{"formula": "O interstitial near the amorphous HfO2/amorphous In2O3 interface", "case": "3.0 Å into the amorphous HfO2 from interface 2, bonded to 3 Hf + 1 O at charge 0, bonded to 3 Hf at charge -2", "xc": "HSE06", "remark": "one site in one model; this method missed its lab check", "E_t − E_v (0/-2), a-In2O3 [eV]": 1.79, "(0/-2) charge transition level below the CBM of amorphous In2O3 [eV]": 0.25, "E_t − E_v (0/-2), a-HfO2 [eV]": 1.81, "(0/-2) charge transition level below the CBM of amorphous HfO2 [eV]": 3.75}
{"formula": "C", "sg": "Fd-3m", "case": "I on C's site, charge +2, 1 unpaired electron", "xc": "HSE06", "remark": "from a small supercell, whose images affect the defect strongly", "distance between I and its nearest C neighbour [angstrom]": 1.89, "k_stretch(I–C) for the nearest C [eV/Å²]": 27.6, "I–C distance (2nd to 3rd nearest C atoms) [angstrom]": 1.89, "k_stretch(I–C) for the 2nd–3rd closest C atoms to I [eV/Å²]": 20.9, "I–C distance (4th nearest C atom) [angstrom]": 1.92, "spring constant along the line from iodine to the 4th closest carbon atom [eV/Å²]": 23.5}
{"formula": "interfacial N at coincident Cu(111)/Mo(110)", "case": "one solute atom per 1.11 nm², matched at 10:8 surface cells, rotated by 5.3°, Mo strained by 0.3% and -1.7%", "xc": "r2SCAN", "remark": "this method missed its lab check; an idealized interface, with no sites tried inside the Mo; the conductor would break within itself first", "free-surface minus interface segregation energy per solute atom (Rice-Wang, negative = embrittling), with the solute on the Cu fracture surface [eV]": 1.57, "W_sep(segregated) − W_sep(clean), solute on the Cu free surface [J/m2]": 0.23}
{"formula": "intergranular diffusion of F along the Σ5 (001) twist grain boundary of fcc Ir", "xc": "r2SCAN", "remark": "this method missed its lab check", "relative stability of substitutional F (energy above the lowest-energy F state there) [eV]": 0.00, "E(F_Ir + V_Ir pair) − E(most stable F state there) [eV]": 0.31, "energy of interstitial F above the most favourable F configuration there [eV]": 1.21}
{"formula": "SiF3–OSiH3 + H3O⁺(aq) (Si–O acid hydrolysis, SiO2 cluster model)", "case": "2 further explicit waters, etchant at 1 mol/L, associative path", "xc": "ωB97M-V/C-PCM//B3LYP-D4", "remark": "this method missed its lab check; the vibrations don't confirm a saddle; probably too high, as the hydronium must stay beside the bond", "ΔG_TS1 relative to the sum of the isolated reactants (Si–O bond making, T = 25 °C) [kJ/mol]": 71.9}
{"formula": "hexagonal gallium nitride", "case": "fluorine-iron pair (F_{i}–Fe_{Ga}), net spin 4 μB at charge 0 and 5 μB at charge -1", "xc": "HISS", "remark": "the same atoms are lower as another defect; from an extrapolated curve; such barriers missed their lab check, and real ones can be far lower", "height of the crossing point above the initial-state minimum in the configuration coordinate diagram, hole capture at q = -1 [eV]": 0.05}
{"formula": "shorted metal-ferroelectric-metal structure of Pca2_1 HfO2(001) with B-terminated ZrB2(0001) as top and bottom electrodes", "case": "8 cation planes thick, AlB2-type ZrB2 strained to fit the film, abrupt single-domain model, polarization counted from cubic fluorite", "xc": "TASK on r2SCAN+rVV10 geometries", "remark": "not checked against measurements", "normal component of the electric field within the film (negative if directed against the polarisation) [MV/cm]": 7.1}
{"formula": "WC", "sg": "P-6m2", "case": "free-standing 1.28 nm thick (0001) film, 9 atomic layers, both faces W-terminated, with 6.8 F atoms/nm² adsorbed in an ordered layer on the top face, 300 K, current along [11-20]", "xc": "RPBE on rescaled r2SCAN geometries", "remark": "not checked against measurements", "ballistic conductance divided by width (G_b/W) [G₀/nm]": 5.71, "ballistic conductance per unit area [×10¹⁵ S/m²]": 0.344, "ratio of ballistic conductance per cross-sectional area to that of the bulk": 1.25, "conductivity ratio σ/σ_bulk assuming equal, constant relaxation times": 1.09, "ballistic conductance relative to the clean film along the same crystal direction": 0.858}
{"formula": "amorphous In-Ga-Zn oxide (In:Ga:Zn = 2:1:2)", "case": "Zn atom (bonded to 5 O at 1.90 to 2.23 Å), defect-free, quenched sample 6", "xc": "r2SCAN with semicore states", "remark": "such values missed their lab check; a learned potential made the glass", "⁶⁷Zn C_Q [MHz]": 26.8}
{"formula": "the aqueous reaction H3PO4 + SiF(OH)2(CH2SiH3) → SiH3(CH3) + SiF(OH)2(OP(O)(OH)2)", "case": "undissociated molecules at 1 mol/L in pure water, no explicit solvent", "xc": "ωB97M-V/SMD//B3LYP-D4", "remark": "checked against only a few measurements", "ΔG_rxn at 25 °C [kJ/mol]": -77.2, "electronic energy of reaction [kJ/mol]": -81.6}
{"formula": "non-crystalline In-Ga oxide of metal composition In:Ga = 1:5", "case": "O atom (bonded to 3 Ga; 2.50 Å from the defect) at interstitial H (charge -1; as H on metal; nearest metals Ga at 1.6 Å, Ga at 2.3 Å, Ga at 2.4 Å, Ga at 2.8 Å and Ga at 3.0 Å)", "xc": "r2SCAN", "remark": "not checked against measurements; a learned potential made the glass; usually not the lowest form at this charge; without the cell's charged background, about 0.2 eV higher per unit of positive charge; with the core hole its sign may differ", "ΔE_B(O 1s, initial state) with respect to the pristine-film O average [eV]": -0.75, "initial-state O 1s core-level shift (CLS) from the same atom's binding energy in the pristine structure [eV]": -0.02}
{"formula": "GaP (F-43m) with Ge on 6.25% of the P sites (1.5×10²¹ cm⁻³)", "case": "periodic array of neutral dopants, at the undoped r2SCAN lattice, no spin-orbit coupling", "xc": "LAK on r2SCAN geometries", "remark": "not checked against measurements", "hole Fermi energy E_v − E_F of the undoped host at equal hole density in the rigid-band approximation [eV]": 0.324, "Fermi-level DOS of the undoped crystal in the rigid-band approximation (RBA) at the same hole density p [per eV per cm³]": 7.6e+21}
{"formula": "(OH + H)/Si(100)-(2×1) (one pair per dimer, all OH on one side of the row)", "case": "C atom (in a molecule with no bond to the surface; bonded to 3 F and C) of intact adsorbed CF3COOH, coverage 0.85 per nm²", "xc": "r2SCAN on r2SCAN+rVV10 geometries", "remark": "the surface is metastable, as it has a lower form; at best metastable, as a reacted form is lower", "ground-state Bader charge of C [e]": 1.90}
{"formula": "a-In2O3", "case": "O atom (bonded to 3 In; 3.11 Å from the defect) at an O vacancy with one H 3.3 Å away (charge -1; as H on metal; the missing O was bonded to 3 In; the metals nearest to the vacant site are In at 1.4 Å, In at 1.9 Å, In at 2.3 Å, In at 3.1 Å and In at 3.8 Å)", "xc": "LAK on r2SCAN geometries", "remark": "such values missed their lab check; a learned potential made the glass; metals trap two of the electrons, and in HSE06 such forms are almost never as stable as charge +1", "¹⁷O quadrupolar coupling constant C_Q [MHz]": 4.82}
{"formula": "clean Ge(100)-p(2×2) surface with asymmetric dimers", "case": "C atom (in C4H12NSi; bonded to 2 H, N and C; one of 2 alike) of the adsorbed product of the step SiH2(NEt2)2 → SiH2(NEt2)* + NEt2*, coverage 0.78 per nm²", "xc": "HSE06 ΔSCF on r2SCAN+rVV10 geometries", "remark": "its lab check passed, but had no case like this; the product may have lower forms", "C 1s core-level binding energy (CLBE, from the surface's pre-adsorption vacuum level, aligned to one measured peak) [eV]": 290.26}
{"formula": "amorphous Ga-Zn oxide (Ga:Zn = 1:1)", "case": "O atom (neighbours Ga at 1.80 Å (which has 4 O), Ga at 1.88 Å (4 O), Zn at 1.95 Å (5 O)), defect-free, quenched sample 4, 1 eV broadening, energy scale calibrated to ZnO's measured peak", "xc": "r2SCAN with a full core hole", "remark": "such values missed their lab check; a learned potential made the glass", "O K-edge absorption onset at a cross section of 0.25 Mb [eV]": 532.81, "O K-edge XAS intensity-weighted average energy (IWAE, 528–548 eV) [eV]": 538.98, "location of the 1st of 4 maxima in the O K-edge absorption cross-section [eV]": 535.0, "hν at the 2nd of 4 O K-edge absorption maxima [eV]": 537.2, "energy of the 3rd of 4 absorption maxima at the oxygen K edge [eV]": 539.2, "energy of the 4th of 4 peaks in the oxygen K-edge X-ray absorption spectrum [eV]": 543.2}
{"formula": "F at the Σ9 (114)[1-10] symmetric tilt grain boundary in fcc Cu", "case": "substituting for Cu, 3.69 solute atoms per nm²", "xc": "r2SCAN", "remark": "a lower structure may exist; the solute changed the boundary's structure", "nearest-neighbor F-Cu distance (shortest) [angstrom]": 1.99, "shortest fluorine-fluorine distance [angstrom]": 2.53, "net Bader charge of the F solute atom [e]": -0.74, "grain boundary expansion relative to the clean boundary, measured along the boundary normal [angstrom]": 0.04}
{"formula": "reactant complex of the gas-phase addition W((CH3)3CN)2(N(CH3)2)2 + SiH2Cl2 → W(SiH2ClNC(CH3)3)((CH3)3CN)(N(CH3)2)2Cl", "case": "singlet", "xc": "ωB97X-D3(BJ)", "Si-Cl bond length (bond that breaks during the reaction) [angstrom]": 2.12, "Mayer bond order of the reaction's scissile Si–Cl bond": 0.92, "W–Cl distance (bond formed in the reaction) [angstrom]": 2.95, "W–Cl Mayer BO (bond made in the reaction)": 0.24, "Si–N distance (bond formed in the reaction) [angstrom]": 3.52, "Si–N Mayer BO (bond made in the reaction)": 0.00}
{"formula": "non-crystalline In-Ga oxide of metal composition In:Ga = 2:1", "case": "H atom (neighbours Ga at 1.63 Å (which has 3 O), In at 1.95 Å (4 O); nearest O at 2.55 and 2.70 Å; H at 2.15 Å) at an O vacancy holding two H (charge 0; as two H on metals; the missing O was bonded to 2 In and 2 Ga; nearest metals Ga at 2.0 Å, Ga at 2.0 Å, In at 2.6 Å, In at 2.6 Å and Ga at 3.5 Å)", "xc": "r2SCAN", "remark": "such values missed their lab check, which had only other elements; a learned potential made the glass", "²H C_Q [MHz]": 0.072, "quadrupolar asymmetry parameter η_Q": 0.28}
{"formula": "gaseous Ca(C9H23N3)(C2H12B2N)2 (C9H23N3 has SMILES CN(C)CCN(C)CCN(C)C, C2H12B2N has SMILES [BH3-][N+]([BH3-])(C)C)", "case": "from the crystal with space group P21/c, 4 formula units per primitive cell, hypothetical packing copied from the Ba analogue", "xc": "rev-vdW-DF2", "permanent dipole moment [D]": 6.33, "average length of the Ca–N bonds [angstrom]": 2.762, "average length of the Ca–B bonds [angstrom]": 2.837}
{"formula": "monoclinic zirconium dioxide", "case": "vacancy-calcium pair (V_{O}–Ca_{Zr}), charge +1, spin 1/2, on the O site with 3 Zr at a mean 2.09 Å, about C1 symmetry", "xc": "HSE06", "remark": "this charge is never the stable one", "total calcium spin population [electrons]": 0.00, "total oxygen spin population [electrons]": 1.03, "total zirconium spin population [electrons]": -0.03}
{"formula": "substitutional nitrogen impurity (N_O) in an amorphous oxide of Ga and Zn in the atomic ratio 2:1", "case": "at an O site originally bonded to Ga at 1.82 Å, Ga at 1.95 Å, Zn at 1.98 Å", "xc": "DD-PBE0", "remark": "a learned potential made the glass; not checked against measurements, and a related check on crystals missed; a single hole may be bound too weakly; one site in one model", "(+1/0) defect level below the bottom of the conduction band [eV]": 1.60, "(0/−1) defect level below the bottom of the conduction band [eV]": 1.32, "(+1/0) defect level above the top of the valence band [eV]": 2.91, "(0/−1) defect level above the top of the valence band [eV]": 3.18}
{"formula": "non-crystalline In-Zn oxide of metal composition In:Zn = 2:1", "case": "O atom (neighbours Zn at 1.90 Å (which has 4 O), In at 2.18 Å (5 O), In at 2.22 Å (6 O), In at 2.40 Å (6 O)), defect-free, quenched sample 7, 1 eV broadening, energy scale calibrated to ZnO's measured peak", "xc": "r2SCAN with half a core hole", "remark": "such values missed their lab check; a learned potential made the glass", "O K-edge absorption onset at a cross section of 0.25 Mb [eV]": 531.47, "O K-edge XAS intensity-weighted average energy (IWAE, 528–548 eV) [eV]": 538.25, "location of the 1st of 4 maxima in the O K-edge absorption cross-section [eV]": 533.5, "hν at the 2nd of 4 O K-edge absorption maxima [eV]": 536.8, "energy of the 3rd of 4 absorption maxima at the oxygen K edge [eV]": 544.2, "energy of the 4th of 4 peaks in the oxygen K-edge X-ray absorption spectrum [eV]": 546.6}
{"formula": "Y2O3 (amorphous)", "case": "reaction Y-O + NH3 → Y-NH2 + H-O of one molecule with one Y-O bond, at one 2.21 Å bond picked as typical, with the attacked Y bonded to 6 O, and the leaving O to 4 Y at angles of 94°, 106° and 132° to the bond, before the molecule comes", "xc": "r2SCAN+rVV10", "remark": "a learned potential made the glass", "atoms-in-molecules (AIM) charge on the Y undergoing attack [e]": 2.18, "net atomic charge of the leaving O from Bader analysis [e]": -1.44}